First-principles data

Calculations on a freestanding Hf0.5Zr0.5O2 membrane with (100) faces and 2 cation layers, derived from the centrosymmetric Pbcn polymorph (indexed with a = 4.9 Å, b = 5.7 Å, c = 5.2 Å, alternating Hf/Zr layers, no adsorbates) with r2SCAN+rVV10 (remark: not checked against measurements; the film left that phase as it relaxed, and what it became depends on the search) yield a mean cation–O bond length for 2-coordinate O at the surface of 2.04 Å, an avg. Bader charge of surface O (CN = 2) of -1.31 e, a mean cation–O bond length for 3-coordinate O at the surface of 2.05 Å and an avg. Bader charge of surface O (CN = 3) of -1.30 e.
Calculations on a freestanding (011)-oriented HfO2 thin film 8 cation layers thick, cut from the ferroelectric orthorhombic Pca2_1 phase (polar c axis, +1.5% in-plane biaxial strain, unpassivated) with r2SCAN+rVV10 (remark: not checked against measurements; it may have no barrier to the lower form; only metastable) yield a mean M–(μ_2-O) bond distance on the face with negative bound charge of 2.01 Å, an average partial charge (Bader) of O with cation coordination number 2 at the negative polar surface of -1.25 e, a mean M–(μ_3-O) bond distance on the face with negative bound charge of 2.12 Å and an average partial charge (Bader) of O with cation coordination number 3 at the negative polar surface of -1.31 e.
With r2SCAN+rVV10, we obtain for a freestanding (010)-oriented ZrO2 thin film 2 cation layers thick, cut from the ferroelectric orthorhombic Pca2_1 phase (bulk polarization along c, pristine surfaces) (remark: not checked against measurements; the film left that phase as it relaxed, and what it became depends on the search) a mean cation–O bond length for 2-coordinate O at the surface of 2.02 Å, an avg. Bader charge of surface O (CN = 2) of -1.28 e, a mean cation–O bond length for 3-coordinate O at the surface of 2.09 Å and an avg. Bader charge of surface O (CN = 3) of -1.32 e.